With G0W0@r²SCAN (with r²SCAN's spin-orbit coupling added), we obtain for Cs2Te2 (space group Cmce) a computed G0W0+SOC direct band gap of 2.88 eV and a computed direct QP gap minus fundamental QP gap (G_0W_0, SOC included) of 0.03 eV.